Simulation summary

| crystal | space group | case | method | remark | result | expt. |
|---|---|---|---|---|---|---|
| Ta₃Si | I4̄, tetragonal | - | PBEsol | - | formation energy from the elements -0.4 eV atom⁻¹ | Ta3Si (P42/n): formation enthalpy = -154 kJ/mol (298 K) |
| AgGaSeTe | I2₁2₁2₁, orthorhombic | copper-on-silver substitution (Cu_Ag), doped with 25% copper | HSE06 | - | calculated largest spacing between adjacent energy levels near the Fermi level 1.253 eV; calculated energy separation between the highest filled and lowest empty states 1.253 eV | - |
| U2Co3Si | P63/mmc | (10-10) surface, 8.7 Å film | optPBE-vdW | - | vacuum work function 3.7 eV | - |
| MgHf2C | P63/mmc | - | r²SCAN+rVV10 | - | density of states N(E) averaged over approximately E_F ± 0.4 eV 0.580 states/eV per atom | - |
| IrNiO₄ | I4₁md, tetragonal | - | PBEsol+DMFT | - | largest screened d-shell local moment in the paramagnetic phase 0.692 μ_B; largest instantaneous d-shell moment m_inst 1.369 μ_B; quasiparticle mass enhancement 2.160 | - |
| V₆Mo₂Mn | C2/m, monoclinic | (001) surface, 12.6 Å thick layer | LDA | - | density of states N(E) averaged over approximately E_F ± 0.2 eV 1.079 states/eV per atom | - |
| CoPtNi₂ | I4̄m2, tetragonal | neutral interstitial nitrogen atom (Nᵢ), 32-atom cell, chemical potentials of the pure elements | PET-OMat-S (machine-learned potential) | - | E_f 1.0 eV | - |
| CaLa₃Pt₂ | Pmc2₁, orthorhombic | - | r2SCAN | - | density of states N(E) averaged over approximately E_F ± 0.4 eV 0.923 states/eV per atom | - |
| Be12Au | I4/mmm | - | r2SCAN | - | density of states N(E) averaged over approximately E_F ± 0.4 eV 0.223 states/eV per atom | - |
| ordered ScSe₀.₅S₀.₅ | P6₃/mmc, hexagonal | bromine-on-selenium substitution (Br_Se), substituted fraction x = 1/8 | r²SCAN+rVV10+SOC | - | substitution energy E_sub 1.2 eV | - |
| Y₂IrNi₃Ga₄ | P4̄m2, tetragonal | - | LDA | - | density of states N(E) averaged over approximately E_F ± 0.4 eV 0.611 states/eV per atom | - |
| YZnGa₅ | P4/mmm, tetragonal | indium-on-gallium substitution (In_Ga) (11-fold site), substituted fraction x = 1/20 | PBEsol | - | density of states N(E) averaged over approximately E_F ± 0.4 eV 0.345 states/eV per atom | - |
| Sr₃SbBr₃ | Pm3̄m, cubic | tin-on-antimony substitution (Sn_Sb), substituted fraction x = 1/4 | MACE-MPA-0 (machine-learned potential) | - | substitution energy E_sub 1.5 eV | - |
| RaCrS₂ | - | (001) film, ca. 9 Å thick, in the ordered crystal's own setting, outermost S sites occupied by Te | LDA | - | density of states N(E) averaged over approximately E_F ± 0.2 eV 0.202 states/eV per atom; spin polarization near E_F 70.24 %; largest on-site spin moment 3.358 μ_B | - |
| Y₆SiAs₂Se₃ | C2/m, monoclinic | neutral selenium monovacancy (V_Se) (site 2 of 2), 36-atom cell, chemical potentials of the pure elements | r²SCAN+SOC | doubtful: it includes the strain energy of another functional's geometry | E_f 4.7 eV | - |
| wolframite-type NiMoO₄ | - | niobium-on-nickel substitution (Nb_Ni), substituted fraction x = 1/4 | r²SCAN+rVV10 | not the ground state; doubtful | total spin moment per cell 3 μ_B; largest on-site spin moment 1.580 μ_B | - |
| cristobalite SiO₂ | P4₁2₁2, tetragonal | - | RS-DDH | - | calculated largest spacing between adjacent energy levels near the Fermi level 10.13 eV; calculated energy separation between the highest filled and lowest empty states 10.13 eV | SiO2 (amorphous, fused silica): band gap = 9.0 eV (298 K) |
| Y₈SnSb₃Te₄ | R3̄m, rhombohedral | neutral yttrium monovacancy (V_Y) (next to 3 Sb and 3 Te), 32-atom cell, chemical potentials of the pure elements | r²SCAN+SOC | doubtful: it includes the strain energy of another functional's geometry | E_f 2.0 eV | - |
| VSn₃S₄Te₄ | P3m1, trigonal | phosphorus-on-sulfur substitution (P_S) (site 4 of 4), substituted fraction x = 1/12 | HSE06+D3(BJ) | - | density of states N(E) averaged over approximately E_F ± 0.4 eV 0.237 states/eV per atom; spin polarization near E_F 17.10 %; total spin moment per cell 4.585 μ_B; largest on-site spin moment 1.916 μ_B | - |
| Zr2InAl | I-4m2 | Ti substituting for Zr (site 1 of 2), 1 in 18 | r2SCAN | - | density of states N(E) averaged over approximately E_F ± 0.4 eV 0.577 states/eV per atom | - |
| NbPt₂ | I4/mmm, tetragonal | (110) surface, 7.2 Å thick layer | r2SCAN | - | average nearest-neighbor distance ⟨d_NN⟩ 2.691 Å; slab thickness between the outermost nuclei 4.679 Å; shortest interatomic distance 2.681 Å | - |
| Sr₂LaInTe₄ | P2/m, monoclinic | antimony-on-tellurium substitution (Sb_Te) (next to 2 In, 1 La and 3 Sr), substituted fraction x = 1/16 | PBEsol | - | substitution energy E_sub 1.5 eV | - |
| CaY2Cu6 | P6/mmm | - | PET-MAD-S 1.6 (machine-learned potential) | without LO-TO splitting | top zone-centre optical mode 222 1/cm | - |
| Mg₂Si | P6̄2m, hexagonal | arsenic-on-silicon substitution (As_Si) (site 2 of 2), substituted fraction x = 1/18 | optB88-vdW | doubtful: it includes the strain energy of another functional's geometry | substitution energy E_sub -1.3 eV | - |